{"formula": "oxygen interstitial near the heterointerface of an amorphous HfO2 film on amorphous Al2O3", "case": "distance to interface 1 = 1.5 Å, in a-Al2O3, CN(O) = 2 at q = +2, CN(Al) = 2 and CN(Hf) = 1 at q = -2", "xc": "HISS", "remark": "one site in one model; the same calculation in HSE06 missed its lab check", "effective correlation energy U (charge +1) [eV]": -0.01}
{"formula": "monoclinic hafnium oxide", "sg": "P21/c, No. 14", "case": "Sn at the Hf position adjacent to an interstitial H atom, net magnetization 0 μB (q = -1), 1 μB (q = -2), metastable geometry for q = -2", "xc": "HSE06", "remark": "one charge is never the lowest (negative U); the pair isn't bound at some charges; such energies were too low in their lab check", "vertical photoionization energy (electron release from charge -2) [eV]": 1.85}
{"formula": "reaction Cu(dmap)2* → Cu(dmap)* + dmap* on Al-terminated θ-CuAl2(001) precovered with 2.7 CH3CH(CH2)CH3 per nm²", "case": "1.83 nm² cell, dmap: 1-dimethylamino-2-propoxide", "xc": "harmonic transition-state theory on rev-vdW-DF2", "remark": "this method missed its lab check on clean surfaces' barriers; the surface itself rearranges; the layer rearranges into a higher form than its reference, and a lower one may exist; the search may have missed a lower arrangement of the layer; may be too fast, as any rise to the separated fragments isn't counted", "log10 of the forward rate constant in s⁻¹ (200 °C)": 11.7, "log10 of the forward rate constant in s⁻¹ (300 °C)": 11.8, "log10 of the forward rate constant in s⁻¹ (400 °C)": 11.9}
{"formula": "H in the Σ = 5 (310) symmetric tilt boundary of fcc Al, tilt axis [001]", "case": "interstitial, 0.99 solute atoms/nm²", "xc": "r²SCAN", "shortest H-Al distance [Å]": 1.79, "expansion normal to the boundary, relative to the clean one [Å]": 0.02}
{"formula": "third intermediate in the aqueous cleavage of the Si-Si bond of SiH(SiH3)2-SiH3 (a cluster model of silicon) by F⁻", "case": "4 further explicit waters, etchant at 1 mol/L, associative path; at this point: with the bond broken and a new group on the center", "xc": "ωB97M-V/SMD//B3LYP-D4", "intrinsic atomic orbital charge on the central Si [e]": 0.71, "intrinsic atomic orbital charge on the leaving Si [e]": -0.28}
{"formula": "adsorbed Cl atom on free-standing monolayer 2H-WS2 under 2% biaxial compressive strain", "xc": "HSE06", "remark": "not checked against measurements", "binding energy of the free neutral atom to the sheet (positive if bound) [eV]": 0.49}
{"formula": "α-cristobalite SiO2(101) slab bearing 4.9 single silanols (≡Si-OH) per square nanometer of surface", "case": "band of the O-H stretch of weakly hydrogen-bonded OH bonded to Si (the lower in wavenumber of 2 such; 3 modes per cell) at the reacting site before the step O-SiMe3* + AlCl3 → O-AlCl2* + SiMe3Cl (earlier: SiMe3(NMe2) binds at O-H and loses NMe2 as HNMe2), 1.6 nm² per periodic cell", "xc": "r2SCAN+rVV10", "mean length of the stretching bonds [Å]": 0.968, "Cartesian force constant between the bond's two atoms (along the bond) [eV/Å²]": 47.0, "hydrogen-bond length from H to O [Å]": 2.31}
{"formula": "the reaction CH3CH2CH2CH* → CH3CH2CH2C* + H* on Mo/Si-terminated tetragonal MoSi2(110)", "xc": "harmonic transition-state theory on RPBE//rev-vdW-DF2", "log10 of the forward rate constant in s⁻¹ (200 °C)": 10.9, "log10 of the forward rate constant in s⁻¹ (300 °C)": 11.3, "log10 of the forward rate constant in s⁻¹ (400 °C)": 11.6, "log10 of the backward rate constant in s⁻¹ (300 °C, per site at unit coverages)": 8.2}
{"formula": "SiH3N(CH3)2* → SiH2N(CH3)2* + H* step on a CoSi(100) slab with Co/Si termination and 0.6 iPr-dad per nm² already adsorbed", "case": "1.56 nm² cell, iPr-dad: 1,4-diisopropyl-1,4-diazabutadiene", "xc": "r2SCAN+rVV10//rev-vdW-DF2", "remark": "the same calculation in rev-vdW-DF2 missed its lab check on clean surfaces' barriers; the slab's lower magnetic state isn't used; the clean surface's cell may differ in width", "energy of the transition state less that on the clean surface, both relative to the gas [eV]": 0.20}
{"formula": "dititanium nitride", "sg": "P42/mnm, No. 136", "case": "(101) face, anti-rutile-type structure, 15.5 Å slab, relaxed in the 1×1 cell, cut between atomic planes 1.05 Å apart, with Ti outermost on both sides, for the Ti atom 1.31 Å below the outermost atom", "xc": "r²SCAN", "remark": "r2SCAN probably overstates the clean faces' magnetism", "outward displacement from the bulk site [Å]": 0.03, "lateral displacement from the bulk site [Å]": 0.06, "Bader charge [e]": 1.12, "shortest Ti-N distance [Å]": 2.034, "atomic magnetic moment [μB]": 0.15}
{"formula": "β-Si3N4(0001) with 6.0 F and 6.0 NH per nm²", "case": "etch step (*N)2(*NH)SiF + HF(g) + H2O(g) → (*N)(*NH)SiF2 + *NH + H2O(g) (HF breaking the Si-N back bond (to *N), with H2O as the proton's relay), 1.50 nm² cell", "xc": "HSE06-D3(BJ)//r2SCAN+rVV10 with a CCSD(T) cluster correction", "remark": "not checked against measurements; a better way to the gas may need less", "desorption energy of the gaseous product [eV]": 0.39}
{"formula": "B3-type AlN with cation-site occupancies of 4.17% Sr and 4.17% Hf", "case": "0 GPa, Al44Sr2Hf2N48 quasirandom supercell, single configuration", "xc": "r2SCAN+rVV10", "volume per cation site [Å³]": 21.81}